1. underdense amorphous InGaZnO₄ of density 5.24 g/cm³, O atom (bonded to 2 Ga and 1 Zn; to 2 Ga and 2 Zn without the defect; 2.65 Å from the defect) at an O vacancy holding one H (charge +1; as H on metal; the missing O was bonded to 2 Ga and 1 Zn; nearest metals Ga at 1.7 Å, Ga at 1.8 Å, Zn at 3.4 Å, Ga at 3.9 Å and In at 3.9 Å): r2SCAN (remark: not checked against measurements; a learned potential made the glass; without the cell's charged background, about 0.2 eV higher per unit of positive charge; with the core hole its sign may differ) initial-state O 1s binding-energy shift (relative to its element's mean in the defect-free film) 0.42 eV, initial-state O 1s binding-energy shift (relative to the same atom without the defect) 0.07 eV